[r2SCAN] Ti6Cr7 in R-3m: bulk modulus K = 149 GPa